At the HSE06-D3(BJ)//r²SCAN+rVV10 with a ωB97M-V cluster correction level, the etch step (*O)3SiF + CH3F(g) → (*O)2SiF2 + *OCH3 (CH3F breaking the Si-O back bond) on a-SiO2 with F at an areal density of 4.1 × 10¹⁴ cm⁻² (Si site with initial bond lengths Si-F 1.56 Å and Si-O 1.61, 1.62, 1.64 Å, breaking the 1.61 Å bond, 1.45 nm² cell) (remark: r2SCAN+rVV10 missed its lab check on barriers; one patch of a glass that a learned potential made; one site of one small amorphous model; other bonds change too; the surface is metastable, as it has a lower form) shows an activation energy Ea with respect to the adsorbed reactant state of 2.79 eV, a transition-state energy minus the sum of the isolated reactant energies of 2.47 eV, a reverse activation energy from an intermediate of 1.86 eV and an effective barrier (largest energy rise from an earlier to a later state along the pathway) of 2.79 eV.
According to HSE06, an O vacancy near the interface of HfO2/SiO2 on Si0.75Ge0.25(001) strained to Si (0.3 Å into the Si0.75Ge0.25 from interface 1, the upper (001) face of Si0.75Ge0.25 against SiO2, total charge 0, reaction: Si-Si + NH3 → Si-NH2 + H-Si) (remark: one path at one site in one model; the molecule starts bonded to another atom; not checked against measurements) has a ΔE‡ (forward) of 3.82 eV and a reaction energy of 2.46 eV.
At the r2SCAN level, an O atom (bonded to 3 Zn; to 4 Zn without the defect; 2.99 Å from the defect) at an O vacancy holding one H (charge -1; as H on metal; the missing O was bonded to 4 Zn; nearest metals Zn at 1.9 Å, Zn at 1.9 Å, Zn at 2.0 Å, Zn at 2.5 Å and In at 3.0 Å) in amorphous In-Zn mixed oxide with a molar In-to-Zn ratio of 1:5 (remark: not checked against measurements; a learned potential made the glass; it may ionize in a larger cell; metals trap two of the electrons, and in HSE06 such forms are almost never as stable as charge +1; without the cell's charged background, about 0.2 eV higher per unit of positive charge; with the core hole its sign may differ) shows an initial-state O 1s binding energy relative to the average for oxygen in the defect-free film of -0.23 eV and an initial-state ΔBE(O 1s) vs. the same atom without the defect of -0.30 eV.
At the optB88-vdW on rev-vdW-DF2 geometries level, an ordered monolayer of the carboxylic acid C13H10O2 (R-COOH → RCOO* + ½ H2, R = biphenyl-4-yl) on adsorbate-free Ni(111) surface (Γ = 4.81 molecules nm⁻², 2/cell) (remark: this kind of calculation missed its lab check; such changes were mostly too negative; noisy by about 0.05 eV) shows a work-function modification Δϕ due to the coating of -1.72 eV.
At the DD-PBE0 on HSE06 geometries level, interstitial Au in wurtzite GaN (P63mc) (charge 0, spin 1/2, about C1 symmetry, nucleus: Ga with 4 N at 1.93 to 1.96 Å, 3.46 Å from the atom with the most spin) shows a ⁶⁹Ga quadrupolar coupling constant CQ of 8.70 MHz and a Voronoi atomic spin population ρ of 0.011 electrons.
According to RPBE//r²SCAN+rVV10, the etch step (*Ge)3GeF + H2O(g) + H2O(g) → (*Ge)3Ge(OH) + HF(g) + H2O(g) (H2O replacing F, with a second H2O as the proton's relay) on Ge(111), with one F on each top Ge atom (1.25 nm² cell) (remark: r2SCAN+rVV10 missed its lab check on barriers) has an energy barrier from the adsorbed state of 0.21 eV, a relative energy of the transition state, with the separated reactants as zero of 0.02 eV, a reverse barrier from the adsorbed products of 0.17 eV and an overall barrier including desorption (largest rise from any state to a later one) of 0.39 eV.
According to PBEsol ΔSCF on r²SCAN+rVV10 geometries, a Mo atom (in Cl2MoO; bonded to O and 2 Cl, and to 3 Si and 2 Co of the surface) of reacted MoOCl4 (split into Cl2MoO (on Co and Si), Cl (on Si) and Cl (on Co and Si)) on (111)-oriented CoSi2 with a bare surface ending in the atomic planes Si, Co, Si (surface coverage 0.91 nm⁻²) (remark: not checked against measurements; other products may be lower; less sure for a transition metal in a compound) has a vacuum-referenced Mo 3d5/2 BE shift (WF of the adsorbate-free surface added) from Mo coordinated to O and 4 Cl in MoOCl4 vapor of -6.00 eV.
According to HSE06, the Y–H complex (Y_Ti–H_i) in anatase TiO2 (charge +1, spin 1/2, about Cs symmetry, nucleus: H with 1 O at 0.97 Å, part of the defect, 4.98 Å from the atom with the most spin) (remark: a lower, rearranged state exists) has an A_iso(¹H) of -0.01 MHz, an electron–nuclear dipolar coupling A_dip of ¹H (A∥ = A_iso + 2A_dip) of 0.56 MHz and a Voronoi atomic spin population ρ of 0.000 electrons.
According to optB88-vdW//rev-vdW-DF2, HCl* → Cl* + H* on mixed Al/Rh-terminated RhAl(110), Cl-precovered at 6.9 per nm² (simulation cell of 1.01 nm² in the surface plane) (remark: the same calculation in rev-vdW-DF2 missed its lab check on clean surfaces' barriers; an adsorbed state may be short-lived) has an Ea from the adsorbed reactant of 0.33 eV.
According to rev-vdW-DF2, SiH/Si-terminated Mo3Si(110) with an O precoverage of 5.9 nm⁻² (simulation cell of 1.35 nm² in the surface plane) has a d_min(Si_ads-Si_surf) of 2.43 Å, a closest Si(ads)–Mo(surf) contact of 2.52 Å and a Si–H bond distance in the adsorbate of 1.49 Å.
According to rev-vdW-DF2, the transition state for C diffusion into Mo(111) (C at 1.9 at./nm², between its strongest binding sites 0 to 2.15 Å and 2.15 to 4.3 Å under the surface) has a signed vertical distance of C above the clean slab's top atoms of -3.76 Å, a r(C–nearest Mo) of 1.96 Å and a C Bader charge of -1.25 e.
According to HSE06, an isolated Cl adatom on a freestanding 2H-phase MoS2 monolayer biaxially stretched by 4% (remark: such sites, shapes and spins missed their lab check) has a height of the Cl atom above the outermost atomic plane (q = 0) of 2.40 Å, a net atomic charge of Cl from Bader analysis, charge state 0 of -0.31 e, a total magnetic moment (spin only) in charge state -1 of 0.0 μ_B, a Cl–S bond length to the nearest neighbor (q = -1) of 3.01 Å, a height of the Cl atom above the outermost atomic plane (q = -1) of 2.36 Å and a net atomic charge of Cl from Bader analysis, charge state -1 of -0.68 e.
According to PBEsol (partly with r²SCAN force constants) + T-matrix and Boltzmann transport, an Au substitutional on Hf (Au_Hf) in monoclinic HfO2 (q = -3, Au relaxed off-site to a vacancy–interstitial-like geometry, no electron–phonon scattering, defect density 1e20 cm⁻³, isotropic average) (remark: the same calculation in r2SCAN missed its lab check on dopants that give free carriers; the host's anharmonic force constants fit less well than usual) has a phonon thermal conductivity at 300 K with the defect's mass mismatch but unchanged force constants of 13.1 W/mK.
At the ωB97M-V//ωB97X-D3(BJ) level, the reactant complex of the gas-phase oxidative addition Ru(CO)4 + H2S → RuH(SH)(CO)4 (singlet) (remark: not checked against measurements) shows an enthalpy change from the free reactants at 298 K of -68.7 kJ mol⁻¹.
According to HSE06, amorphous indium gallium zinc oxide (In:Ga:Zn = 2:3:1 in atomic ratio) with interstitial oxygen (site that relaxes to a peroxide ion in charge state 0, with one O bonded to Ga at 1.90 Å and In at 2.16 Å and the second O to Ga at 1.94 Å and Zn at 2.18 Å) (remark: a learned potential made the glass; not checked against measurements, and a related check on crystals missed; a single hole may be bound too weakly; one site in one model; includes a lasting rearrangement of the glass) has an effective two-electron correlation energy (U_eff) of -0.92 eV.
At the ωB97M-V/SMD//B3LYP-D4 level, the solution-phase process Si(OH)3(OBF(OH)) + H2O2 → BF(OH)(OOH) + Si(OH)4 (solvent: water) (1 M undissociated species in pure water, implicit solvent only) (remark: checked against only a few measurements) shows a free-energy change ΔG from reactants to products at 25 °C of 10.3 kJ mol⁻¹ and an electronic energy difference ΔEel (products minus reactants) of 15.1 kJ mol⁻¹.
At the DD-PBE0 on r²SCAN geometries level, one extra Zn atom in a BPSG network with three B and two P to every 14 Si (charge state 0, ground-state site in each structural model, averaged over models) (remark: not checked against measurements; the glass is a bond-switching model) shows an E_sol (ref. free Zn atom) of -0.22 eV.
At the r2SCAN level, the Cl interstitial (Cl_i) in hexagonal TaSi2 (No. 180) (alternative low-energy site, Cl coordinated by 5 Si and 2 Ta, 0.87 Å from the nearest ideal Si position, with host Si displaced off-lattice) (remark: rough, from a coarse k-mesh) shows a defect relaxation volume of 24.3 Å^3.
At the B3LYP-D4/C-PCM level, the intermediate along the aqueous pathway breaking the Si–N bond of the Si3N4 model cluster Si(OH)3-NH2 with HF (4 further explicit waters, etchant at 1 mol/L, associative path; at this point: adduct) shows a Si–N distance to the leaving group of 1.937 Å, a length of the new Si-F bond of 1.712 Å and a new bond–leaving group bond angle of 180 deg.
At the r²SCAN on r²SCAN+rVV10 geometries level, one NH3 molecule in a-TiSi2O6 (deepest energy well in a single cell, centered 2.16 Å from the closest atom of the undisturbed matrix, with a closest contact of 2.27 Å between N and Ti) (remark: not checked against measurements; a learned potential made the glass; bonds of the glass change) shows an incorporation energy E_inc (free-gas reference, negative means bound) of -0.78 eV.
According to PBEsol, a single Ag adatom at an A step (with a square microfacet) of Os(0001) has an E_step − E_terrace (adatom at the lower step edge) of -0.785 eV.
At the r²SCAN+rVV10//rev-vdW-DF2 level, *NH3 → *NH2 + *H on CO*-precovered Ru(0001), 9.8 CO* nm⁻² (simulation cell of 1.02 nm² in the surface plane) (remark: not checked against measurements) shows a reaction energy relative to isolated adsorbed species, without coadsorbate interactions of 0.46 eV.
According to r2SCAN, an O atom (of a hydroxyl; neighbours Zn at 2.00 Å (which has 4 O), Zn at 2.03 Å (4 O), Zn at 2.11 Å (4 O); H at 0.986 Å; 0.99 Å from the defect) at interstitial H (charge -1; as a hydroxyl; nearest metals Zn at 2.4 Å, Zn at 2.5 Å, Zn at 2.5 Å, Ga at 2.5 Å and Zn at 2.9 Å) in amorphous 1:1:2 indium-gallium-zinc oxide (remark: not checked against measurements; a learned potential made the glass; it may ionize in a larger cell; metals trap two of the electrons, and in HSE06 such forms are almost never as stable as charge +1; without the cell's charged background, about 0.2 eV higher per unit of positive charge; with the core hole its sign may differ) has an initial-state O 1s binding energy relative to the average for oxygen in the defect-free film of 0.34 eV and an initial-state ΔBE(O 1s) vs. the same atom without the defect of 0.99 eV.
At the rev-vdW-DF2 level, SiH2I adsorbed on Ni/Si-terminated NiSi(111) precovered with 6.9 Cl per nm² (1.16 nm² cell) (remark: this method missed its lab check on clean surfaces) shows a formation energy referenced to gas-phase SiH4, HI and H2 of -1.11 eV and an adsorption energy penalty vs. the clean surface (positive = weaker binding) of 0.72 eV.
At the r2SCAN level, an O atom (bonded to 4 In; 4.00 Å from the defect) at interstitial H (charge -1; as a hydroxyl; nearest metals In at 2.6 Å, In at 2.7 Å, In at 2.7 Å, In at 2.9 Å and In at 3.5 Å) in amorphous In2O3 (remark: such values missed their lab check; a learned potential made the glass; it may ionize in a larger cell; metals trap two of the electrons, and in HSE06 such forms are almost never as stable as charge +1; includes a lasting rearrangement of the glass; the sign means little, as η is near 1) shows a ¹⁷O quadrupole coupling C_Q (eQV_zz/h) of -2.84 MHz and an electric-field-gradient (EFG) asymmetry η of 0.96.
At the r2SCAN level, the Ca–H complex (Ca_Al–H_i) in w-AlN (defect charge 0, Cs point symmetry) shows a length of the defect's H-N bond of 1.021 Å, a H···N distance from the defect H atom to the nearest acceptor it points toward of 2.113 Å and a total magnetic moment (spin contribution) of 0 μ_B.
At the r2SCAN level, an H atom (neighbours In at 2.01 Å (which has 3 O), In at 2.04 Å (5 O); nearest O at 2.52 and 2.62 Å) at an O vacancy holding one H (charge -1; as H on metal; the missing O was bonded to 4 In; nearest metals In at 1.7 Å, In at 2.4 Å, In at 2.5 Å, In at 2.5 Å and Zn at 2.8 Å) in amorphous In-Zn mixed oxide with a molar In-to-Zn ratio of 2:1 (remark: such values missed their lab check, which had only other elements; a learned potential made the glass; it may ionize in a larger cell; metals trap two of the electrons, and in HSE06 such forms are almost never as stable as charge +1; includes a lasting rearrangement of the glass) shows a quadrupolar coupling C_Q(²H) of 0.032 MHz and an electric-field-gradient (EFG) asymmetry η of 0.29.
According to PBEsol ΔSCF on r²SCAN geometries, the Cl–Nb complex (Cl_O–Nb_Zr) in monoclinic ZrO2 (No. 14) (charge -2, on the O site with 3 Zr at 2.05 to 2.16 Å, atom: Nb with 5 O at 2.03 to 2.25 Å, 1 Cl at 2.46 Å and 1 Zr at 2.74 Å, part of the defect) (remark: such values missed their lab check, which had only other elements) has a ΔEB(Nb 3d) relative to Nb_Zr (q = +1) of -4.24 eV.
At the r²SCAN+rVV10 level, the reaction WF6 → WF5* + F* (dissociative adsorption) on clean (111) surface of Pd (1.05 nm² slab cell) (remark: not checked against measurements; r2SCAN+rVV10's magnetism here may be an artefact) shows an E_ads before reaction (negative = bound) of -0.57 eV, a reaction energy relative to the separated reactants of 0.14 eV and an E(product, best site found) − E(separated reactants) of 0.05 eV.
According to HSE06, F on O's site next to Y on Ge's site in α-quartz GeO2 (P3121) (charge +1, spin 1/2, about C1 symmetry, nucleus: O with 1 Ge at 1.71 Å and 1 Y at 2.05 Å, 2.85 Å from the atom with the most spin) has a smallest-magnitude principal value of the ¹⁷O hyperfine tensor of -3.09 MHz, a ¹⁷O principal hyperfine coupling constant (middle by magnitude) of -3.22 MHz, a largest-magnitude principal value of the ¹⁷O hyperfine tensor of -20.9 MHz and a core-polarisation term of the isotropic ¹⁷O HFCC of 4.78 MHz.
According to LDA, a bilayer of BiTeI (Te-Bi-I from the bottom) on BiTeI (I-Bi-Te from the bottom) sliding from AcB CbA to AcB AcB stacking (sites lettered from the bottom, anions in capitals) (remark: not checked against measurements; the LDA lacks long-range dispersion) has an interlayer binding energy (in AcB AcB stacking) of 15.24 meV/Å².
According to r2SCAN, an added nitrogen atom in amorphous W64B20N16 (in one cell, at the highest saddle of the easiest endless path, with nearby atoms B 1.47, B 1.48, W 2.13, W 2.14, W 2.31 Å away) (remark: a learned potential made the glass) has a N Bader charge of -2.02 e, an approximate V̄_N per atom of 5.9 Å^3 and a displacement of the most displaced host atom (W) of 0.52 Å.